LDA predicts that B3 BeTe (-0.8% biaxial strain in the (111) plane) has a m_h* (harmonic average over directions) of 0.281 m_e. r2SCAN+D3(BJ) predicts that C6N4 (P21/c, #14) (+1.6% biaxial strain in the (010) plane, other dimensions held) (remark: doubtful) has a m_h* (harmonic average over directions) of 2.216 m_e. OFR2 gives La2In2O4I3Br (I4mm, #107) a m_h* (harmonic average over directions) of 1.248 m_e. PBEsol gives NaScO2 (R-3m, #166) (on the lattice of NaYbO2) (remark: doubtful) a m_h* (harmonic average over directions) of 2.169 m_e.